Computed values

* SrVSe$_3$ (space group P2$_1$), (110) slab: r²SCAN (remark: perhaps lowered by a distortion) surface formation energy 0.29 J/m2